crystal  space group  method  remark  enthalpy of mixing ΔH$_{mix}$ from the Pmmn end members FrNa$_{2}$P and FrLi$_{2}$P [meV atom⁻¹]
Fr2NaLi3P2  Pm  r2SCANh  doubtful: it includes the strain energy of another functional's geometry  27.23